Computed values

formula	symmetry	case	functional	remark	result
third intermediate in the aqueous cleavage of the Si-O bond of SiF3-OTi(OH)3 (a cluster model of a silicate of Ti) by F⁻	-	3 further explicit waters, etchant at 1 mol/L, associative path; at this point: adduct	B3LYP-D4/C-PCM	-	Si-O bond distance (bond to the leaving group) 1.787 Å
amorphous oxide with a metal composition of In:Ga:Zn = 4:1:1	-	O atom (neighbours In at 2.19 Å (which has 5 O), In at 2.25 Å (5 O), In at 2.29 Å (5 O), In at 2.32 Å (6 O); 1.68 Å from the defect) at an O vacancy (charge +2; the missing O was bonded to 4 In; nearest metals In at 2.0 Å, In at 2.3 Å, In at 2.5 Å, In at 2.6 Å and In at 3.1 Å)	DFT (r2SCAN)	such values missed their lab check; a learned potential made the glass; includes a lasting rearrangement of the glass	electric quadrupole coupling constant C_Q of the O-17 nucleus -0.98 MHz; asymmetry parameter of the nuclear quadrupole interaction 0.62
OH⁻-induced rupture of the Ge–Ge bond in the model germanium cluster Ge(OH)3-GeH3 in water with N(CH3)4⁺ present	-	3 extra explicit H2O, [preassociated etchant] = 1 M, associative mechanism	LC-ωPBE-D3(BJ)/SMD//B3LYP-D4	this method missed its lab check	product-complex free energy at 25 °C, referenced to the free reactants -5.0 kJ mol⁻¹
amorphous In-Zn oxide (In:Zn = 1:2)	-	O atom (bonded to 2 In and 2 Zn; 2.72 Å from the defect) at two interstitial H from a split H2 (charge 0; as one H on metal and a hydroxyl; the metals nearest to either H are Zn at 1.6 Å, Zn at 2.4 Å, Zn at 2.4 Å, Zn at 2.5 Å and In at 2.6 Å)	LAK on r2SCAN geometries	such values missed their lab check; a learned potential made the glass	electric quadrupole coupling constant C_Q of the O-17 nucleus 2.59 MHz
trimethylsilylated α-cristobalite SiO2(101) (2.4 OSiMe3/nm², 2.4 OH/nm²)	-	C atom (in a molecule with no bond to the surface; bonded to 3 H and C; 2.2 Å above the adsorbate-free surface's top heavy atom) of intact adsorbed Hf(MeCp)2Me(OMe), surface concentration Γ = 0.61 nm⁻²	r2SCAN+rVV10	one of several forms of this termination	d(C–H) 1.09 Å; C–C bond length 1.49 Å
corundum (Al2O3)	-	As atom occupying an O lattice site, total magnetic moment 1 μB for q = +2 and 0 μB for q = +1	hybrid DFT (HSE06)	one charge is never the lowest (negative U)	generalised configuration coordinate offset ΔQ between the +2 and +1 charge states 2.32 amu^½ Å; largest shift in atomic position between the relaxed +2 and +1 charge states 0.18 Å
monoclinic ZrO2	P21/c	Cl on O's site next to interstitial F, charge -1, spin 1/2, on the O site with 3 Zr at a mean 2.09 Å, about C1 symmetry, nucleus: Zr with 7 O at 2.05 to 2.28 Å, 5.63 Å from the atom with the most spin	PBEsol on HSE06 geometries	hardly checked against measurements for such a metal; the orbital term is left out, and may be large; the isotropic part lacks core polarization	⁹¹Zr anisotropic hyperfine coupling constant b (A∥ = a + 2b) 0.34 MHz
N on O's site near the interface of amorphous HfO2 on amorphous InGaZn4O7	-	0.7 Å into the amorphous HfO2 from interface 2, at a site bonded to 3 Hf	TASK	one site in one model; a metastable level in HSE06; includes a wider rearrangement of the stack; not converged with the cell's size; the same calculation in HSE06 missed its lab check	thermodynamic charge-state transition energy (+2/+1) measured from the valence band top of amorphous InGaZn4O7 0.87 eV
zircon-type HfSiO4	-	Cu atom occupying a Si lattice site	DFT (r2SCAN)	the spin is unsure	N_unpaired (q = +1) 0.0; N_unpaired (q = -1) 2; N_unpaired (q = -2) 1; N_unpaired (q = -3) 0.0; Cu site-projected magnetic moment inside the PAW augmentation sphere, defect charge -1 0.96 μB; Cu site-projected magnetic moment inside the PAW augmentation sphere, defect charge -2 0.67 μB
wurtzite AlN	P6_3mc, No. 186	Y atom occupying an Al lattice site, charge +1, spin 1/2, about Cs symmetry, nucleus: Al with 4 N at 1.87 to 1.90 Å, 4.53 Å from the atom with the most spin, mean of 2 alike	hybrid DFT (HSE06)	the isotropic part lacks core polarization	a_iso(²⁷Al) 0.92 MHz; ²⁷Al anisotropic hyperfine constant b (A∥ = a + 2b) 1.82 MHz
Si(001)–SiO2 interface	-	O atom (bonded to 2 Si at 1.61 to 1.64 Å with an angle of 134°; 3.1 Å from the defect's centre; 0.3 Å into the amorphous SiO2 from the interface) at a Si dangling bond (backed by three O) with added OH (charge 0; 2.6 Å into the amorphous SiO2 from the interface) in a stack	r2SCAN ΔSCF on HSE06 geometries	atoms' shifts narrowly missed their lab check; one small model of the interface	O 1s core-level shift (CLS) referenced to the same atom in the defect-free cell 0.16 eV
InSb (space group F-43m) doped with 9.0×10²⁰ cm⁻³ S occupying 6.25% of the Sb sublattice	-	ordered doping with neutral centers, lattice parameters constrained to undoped r2SCAN+rVV10 values, excluding spin-orbit coupling	LAK on r2SCAN geometries	not checked against measurements	rms electron–impurity matrix element times supercell volume at momentum transfer 0.96 Å⁻¹, 0.72 eV from the band edge 100 eV Å³
clean C54-TiSi2(001) slab	-	Cl atom (bonded to Ti of the surface; one of 3 alike) of reacted WCl6 (split into Cl3W (on Si and Ti) and 3 × Cl (on Ti)), surface concentration Γ = 0.64 nm⁻²	PBEsol ΔSCF on r2SCAN+rVV10 geometries	not checked against measurements; the thin slab distorts; the surface is metastable, as it has a lower form; other products may be lower	Cl 2p3/2 BE shift (after adding the work function of the surface without adsorbates, reference: Cl attached to W in WCl6 vapor) -3.90 eV
clean Ge(001)-(2×1) apart from the reaction site	-	reaction SnH2* → Sn* + H2(g) (elimination from an adsorbed fragment; the group's H leaves with one of its own H atoms) bridging neighbouring atoms of two dimers in one row (Ge and Ge), surface supercell of 2.56 nm²	r2SCAN+rVV10	not checked against measurements; a state with two lone dangling bonds may have a lower, spin-polarized form; the surface rearranged as it relaxed	reaction energy to the separated products 0.15 eV; energy change of reaction up to the adsorbed products 0.08 eV; product desorption energy 0.07 eV
e⁻ + MoF5(bis(trimethylsilyl)amide) → MoF5 + rearranged bis(trimethylsilyl)amide⁺ + 2 e⁻ in the gas phase	-	hmds: bis(trimethylsilyl)amido	PBE0-D3(BJ)//ωB97X-D3(BJ)	not checked against measurements	thermochemical reaction threshold ΔE(0 K) 7.98 eV
amorphous In-Zn-O with In:Zn = 1:5	-	O atom (bonded to 4 Zn; 3.93 Å from the defect) at interstitial H (charge -1; as a hydroxyl; nearest metals Zn at 2.4 Å, Zn at 2.4 Å, Zn at 2.4 Å, Zn at 2.6 Å and Zn at 2.7 Å)	DFT (r2SCAN)	not checked against measurements; a learned potential made the glass; metals trap two of the electrons, and in HSE06 such forms are almost never as stable as charge +1; includes a lasting rearrangement of the glass; without the cell's charged background, about 0.2 eV higher per unit of positive charge; with the core hole its sign may differ	O 1s binding energy shift in the initial-state approximation, relative to the O mean in the pristine film 0.04 eV; initial-state ΔBE(O 1s) vs. the same atom without the defect -0.10 eV